At the r2SCAN+rVV10 level, the reaction C-H* + ZnEt2 → C-ZnEt* + C2H6 (ligand exchange on a hydrogen-ended surface) on diamond(111), with one H on each top C atom (0.88 nm² cell) shows a Bader charge on the reacting H atom in the transition state of 0.08 e and a Bader charge on the reacting Zn atom in the transition state of 0.89 e. According to r2SCAN+rVV10, the reaction N-H* + N-Al(NH2)2* → (N)2Al(NH2)* + NH3 (condensation; following N-H* + AlMe3 → N-AlMe2* + CH4 and then N-AlMe2* + NH3 → N-AlMe(NH2)* + CH4 and then N-AlMe(NH2)* + NH3 → N-Al(NH2)2* + CH4; the grafted Al is bonded to one N and one NH2 of the surface) on (10-10) face of AlN with all outermost Al singly NH2-terminated and all outermost N singly H-terminated (computational cell spanning 0.93 nm^2) (remark: charges from the smooth valence density) has a net Bader charge of the reacting H at the TS of 0.48 e and a net Bader charge of the reacting Al at the TS of 2.42 e. According to r2SCAN+rVV10, the reaction O-H* + SnMe(NMe2)3 → O-SnMe(NMe2)2* + HNMe2 (first ligand exchange) on hydroxylated α-Al2O3(0001), with 15.3 bridging OH per nm² (computational cell spanning 1.37 nm^2) (remark: charges from the smooth valence density) has a net Bader charge of the reacting H at the TS of 0.58 e, a net Bader charge of the reacting Sn at the TS of 2.06 e and a net Bader charge of the reacting N at the TS of -1.22 e. According to r2SCAN+rVV10, the reaction Zr-O-H* + Ti(OMe)4 → Zr-O-Ti(OMe)3* + MeOH (next cycle's ligand exchange; following O-H* + ZrCl4 → O-ZrCl3* + HCl and then O-ZrCl3* + H2O → O-ZrCl2(OH)* + HCl and then O-ZrCl2(OH)* + H2O → O-ZrCl(OH)2* + HCl and then O-ZrCl(OH)2* + H2O → O-Zr(OH)3* + HCl; the grafted Zr is bonded to one O and one OH of the surface) on α-cristobalite SiO2(101) with 4.9 single silanols per nm² (1.63 nm² cell) (remark: charges from the smooth valence density) has a net Bader charge of the reacting H at the TS of 0.64 e and a net Bader charge of the reacting Ti at the TS of 2.25 e. According to r2SCAN+rVV10, the reaction O-H* + AlMeCl2 → O-AlCl2* + CH4 (first ligand exchange) on hydroxylated monoclinic HfO2(-111), with 2.3 terminal OH and 2.3 bridging OH per nm² (computational cell spanning 1.31 nm^2) (remark: charges from the smooth valence density) has a net Bader charge of the reacting H at the TS of 0.50 e, a net Bader charge of the reacting Al at the TS of 2.43 e and a net Bader charge of the reacting C at the TS of -0.60 e.